Calculated properties

hexagonal Sc$_{3}$Zn$_{4}$Si$_{2}$ (P-62m, #189) by r²SCAN => formation energy per atom -0.61 eV/atom
defect chalcopyrite HgGa2Se4 (I-4), +2% uniaxial strain along [001] by r²SCAN => hole effective mass m$_{h}$* harmonically averaged over directions 0.294 m₀, elastic strain energy 0.970 meV per atom, σ (uniaxial, tension positive) 0.633 GPa